{"formula": "Mg2CdZnTe2Se2", "sg": "Pmm2", "xc": "r2SCAN", "mass density [g/cc]": 4.541, "average nearest-neighbor distance [angstrom]": 2.598, "unit cell dimension a [angstrom]": 4.344, "cell parameter along the b axis [angstrom]": 8.781, "cell length c [angstrom]": 6.132, "mean bond length at the Te site for 4-fold coordination [angstrom]": 2.741}